compound & system & method & mean distance to the nearest neighbour [Å] & distance between the film's outermost nuclei [Å] & shortest distance between two atoms [Å] \\
\hline
c-boron nitride & (110) surface, 3.8 Å film & PBEsol & 1.482 & 2.608 & 1.452 \\